DFT results

Al5P4Sb (Cm) | DFT (PBEsol) | polycrystalline longitudinal sound velocity 6.808 km/s | S-wave velocity of the polycrystalline material 3.790 km/s | θ_D^el 448.9 K